DFT results

According to scalar-relativistic PBE0, a pair of neutral Ni and Sr atoms in vacuum (lowest electronic state found, relative to the separate atoms) (remark: not checked against measurements) has an energy relative to the separated atoms at R = 1.2 Å of 38.92 eV, an energy relative to the separated atoms at R = 1.3 Å of 23.46 eV, an energy relative to the separated atoms at R = 1.4 Å of 13.81 eV, an energy relative to the separated atoms at R = 1.5 Å of 7.857 eV, an energy relative to the separated atoms at R = 1.6 Å of 4.237 eV and an energy relative to the separated atoms at R = 1.8 Å of 0.799 eV.
According to rev-vdW-DF2, the band of the Si-O stretch of O bonded to Hf and Si (mixed with the bend of OH bonded to Hf and Si; motion of the slab's own bonds; the lower in wavenumber of 2 such; one mode per cell) at the reacting site before the step O-H* + (O)2HfCl2* → (O)3HfCl* + HCl (earlier: HfCl4 binds at O-H and loses Cl as HCl, then the grafted group loses Cl as HCl to another O-H) on amorphous SiO2 with 4.1 OH per nm² (1.5 nm² cell) (remark: not checked against measurements; one small patch, and a learned potential made the glass) has an IIR per cell (E ⊥ surface) of 12 km/mol.
According to r2SCAN + T-matrix and Boltzmann transport, W_C in cubic C in Fd-3m, cubic (neutral, 2 unpaired electrons, 1e20 defects/cm³) (remark: this method missed its lab check; leaves out scattering by the defect's spin or reorientation) has an average phonon-defect scattering rate at 4 THz of 470 ns⁻¹, an average phonon-defect scattering rate at 6 THz of 81 ns⁻¹, an average phonon-defect scattering rate at 8 THz of 44 ns⁻¹, an average phonon-defect scattering rate at 12 THz of 71 ns⁻¹, an average phonon-defect scattering rate at 16 THz of 160 ns⁻¹ and an average phonon-defect scattering rate at 24 THz of 130 ns⁻¹.
At the r2SCAN level, cubic AuSc in Pm-3m, cubic (r2SCAN structure) (remark: the lattice has imaginary phonons at 295 K in one or more functionals) shows a resistivity–mean free path product, constant-λ approximation of 9.64 ×10⁻¹⁶ Ω m².
According to r2SCAN, self-trapped holes (a peroxide at charge +2) in amorphous Ga-Zn oxide (Ga:Zn = 1:1) (on atoms within a few Å of an O site at the top of the valence band, originally bonded to Zn at 1.89 Å, Zn at 1.90 Å, Zn at 1.91 Å) (remark: a learned potential made the glass; not checked against measurements, and a related check on crystals missed; one site in one model; the holes would rather be in the valence band) has a (+2/0) level's depth below the conduction band minimum of 2.14 eV and a (+2/0) level relative to the valence band maximum of -0.52 eV.
At the PBE0-D3(BJ)//ωB97X-D3(BJ) level, the reaction CH2CHO(g) + e⁻ → C2H3⁺(g) + O⁻(g) + e⁻ (parent molecule: vinoxy radical) (remark: not checked against measurements) shows a 0 K thermochemical threshold energy of 12.84 eV.
According to r2SCAN+rVV10, wurtzite GaN with Mg on 4.17% of the cation sites and O on 4.17% of the anion sites (stress-free, one quasi-random Ga46Mg2N46O2 cell, uniform polarization reversal through the layered hexagonal structure) (remark: not checked against measurements) has a ferroelectric switching energy barrier of 445.4 meV per formula unit and a total energy change on polarization reversal with the dopant configuration frozen of 0.4 meV per formula unit.
At the r2SCAN+rVV10 level, Ru single atom on defective free-standing 1H-WS2 monolayer with one missing W atom (at its deepest site) shows a distance of the atom from the monolayer mid-plane of 0.00 Å, a net atomic charge of Ru from Bader analysis of 0.66 e, a Hirshfeld atomic spin moment, Ru of 0.60 Bohr magnetons, a total spin moment M_tot of 2 Bohr magnetons, a minimum Ru–S separation of 2.37 Å and a minimum Ru–W separation of 3.06 Å.